Task: estimate the r²SCAN on r²SCAN+rVV10 geometries result for one NH3 molecule in glassy TiSi₂O₆ (lowest-energy interstitial site of one cell, centre 2.3 Å from the nearest pristine host atom, shortest contact with the host H···O 1.78 Å) (remark: not checked against measurements; a learned potential made the glass; bonds of the glass change; counted from a lower form of the glass).
Answer: energy of solution from the gas phase (negative if energetically favourable) -1.12 eV

Task: estimate the LC-ωPBE-D3(BJ)/SMD//B3LYP-D4 result for H₃PO₄-induced splitting of Si(CH₂SiH₃)(OH)₂-NHSiH₃ (SiCN model cluster) at its Si–N bond with H₃O⁺ as co-reactant under aqueous conditions (microsolvated by 3 additional H2O, c(preassociated etchant) = 1 mol/L, associative path) (remark: this method missed its lab check; the change with temperature is unreliable; ωB97M-V's Si-N barriers are far below those from measured etch rates).
Answer: base-10 logarithm of the per-bond Eyring rate in s⁻¹ at 80 °C and a pre-associated etchant concentration of 1 mol L⁻¹ 4.5 and base-10 logarithm of the per-bond Eyring rate in s⁻¹ at 160 °C and a pre-associated etchant concentration of 1 mol L⁻¹ 3.8

Task: estimate the r²SCAN ΔSCF on r²SCAN+rVV10 geometries result for an N atom (bonded to 2 C and Hf) of intact adsorbed Hf(NEtMe)4 on clean (101̄0) surface of AlN (surface concentration Γ = 0.59 nm⁻²) (remark: not checked against measurements; partly dissociated, with a bond stretched by over 18%; at best metastable, as a reacted form is lower).
Answer: nitrogen 1s core-level shift (CLS) from the N site with 2 C and one Hf as nearest neighbours in an isolated Hf(NEtMe)4 molecule 0.22 eV, initial-state term ΔE_init of the N 1s binding-energy shift from N with 2 C and one Hf as nearest neighbours in Hf(NEtMe)4 vapour 1.20 eV and contribution of final-state effects to the N 1s XPS shift relative to nitrogen bonded to 2 C and Hf in gaseous tetrakis(ethylmethylamido)hafnium -0.98 eV

Task: estimate the PBEsol on r²SCAN geometries result for amorphous Mo₂C with one Mo atom replaced by V (avg. over sites) (remark: not checked against measurements; a learned potential made the glass).
Answer: E_sub with μ_V and μ_Mo set to the bulk elements -0.62 eV